Mg2SiS4 in No. 121 by DFT-HSE06 => theoretical VBM–CBM gap 4.77 eV
ZrTlB in No. 194 by DFT-r2SCAN => atomic volume 17.0 Å3/atom
SiN in P-3m1 by DFT-r2SCAN => atomic volume 12.6 Å3/atom
MnVO3 in No. 9 by r²SCAN+U => net magnetization 0.00 Bohr magnetons per atom
LiYbO2 (lithium ytterbium oxide) in No. 141 by DFT-r2SCAN => formation energy per atom -2.91 eV per atom
Ba3PH3 in Pm-3m by r²SCAN+rVV10 => theoretical VBM–CBM gap 0.94 eV
AgNiF3 in No. 12 by r²SCAN+U => crystal density 5.83 g/cm^3, E_hull (compound itself excluded from the hull) 18 meV/atom
Mg7Fe3O10 in No. 164 by DFT-r2SCAN => theoretical VBM–CBM gap 0.00 eV
Tl6MgI10 in No. 163 by DFT-HSE06 => theoretical VBM–CBM gap 1.73 eV
Zr3Te2S2Cl4 in P2/m by HSEsol => net magnetization 0.00 Bohr magnetons per atom
ZrNbC2 in No. 166 by DFT-PBE => net magnetization 0.00 Bohr magnetons per atom
WCoB in No. 62 by r²SCAN+rVV10 => net magnetization 0.00 Bohr magnetons per atom